Simulation summary

* monoclinic C12H12N2O4S2 (C2/c, monoclinic): r2SCAN + spin-orbit coupling valence spin splitting 0.00 meV, valence spin splitting coefficient α 0.00 eV Å, conduction spin splitting 0.00 meV, conduction spin splitting coefficient α 0.00 eV Å
* cubic Ta-Ru-Zn compound TaRu2Zn (Fm-3m, cubic): r²SCAN interband ε2 (0.5 eV) 76, interband ε2 (0.75 eV) 7.5, interband ε2 (1 eV) 5.5, interband ε2 (1.25 eV) 7.9, interband ε2 (1.5 eV) 13, interband ε2 (2 eV) 22
* tetragonal Sc-Zn-Al compound Sc3Zn2Al (P4/mmm, tetragonal): r²SCAN electrons per atom (filled shells, Sc 3d) 2.1, band centre from the Fermi level (filled shells, Sc 3d) -1.63 eV, electrons per atom (filled shells, Zn 3d) 9.9, band centre from the Fermi level (filled shells, Zn 3d) -7.27 eV, electrons per atom (filled shells, Al 3p) 2.6, band centre from the Fermi level (filled shells, Al 3p) -2.45 eV
* tetragonal magnesium vanadium oxide Mg2VO4 (I41/amd, tetragonal): r2SCAN+U mean electron mass 6.20 m_e
* monoclinic barium iridium oxide Ba3IrO6 (C2/m, monoclinic): r2SCAN shifted to the HSE06 gap refractive index at 589 nm (along b) 2.51, refractive index at 589 nm (along c) 2.51, refractive index at 589 nm (perpendicular to the bc plane) 2.70
* ThCr2Si2-type YIr2Si2: r²SCAN interband ε2 (3 eV) 11, interband ε2 (5 eV) 9.5
* SrHfPt2 (P4/mmm): r²SCAN colour CIELAB (L*) 77, colour CIELAB (a*) -2, colour CIELAB (b*) 13, colour CIELAB (C*) 13
* trigonal barium rhenium oxide BaRe2O8 (P-3m1, trigonal): r²SCAN r2SCAN gap without the coupling 4.41 eV